Simulation summary

wurtzite GaN (P6₃mc), pair made of a Li interstitial and a Li atom occupying a Ga lattice site (Liᵢ–Li_Ga), charge -1, Cs symmetry, local vibrational mode: the 9th highest of 9 found about its light atoms, in a phonon gap / r2SCAN (remark: its lab check passed, but had no case like this; further local modes may be missing) / harmonic vibrational wavenumber 359 1/cm / harmonic wavenumber (⁶Li in place of ⁷Li at both of the defect's Li) 368 cm-1
decomposition of chemisorbed or physisorbed Al(CH₃)Cl to surface-bound Al(CH₃) and Cl on Al/Sc-terminated Al₃Sc(111) / RPBE//rev-vdW-DF2 / barrier height from the adsorbed reactant to the transition state 0.16 eV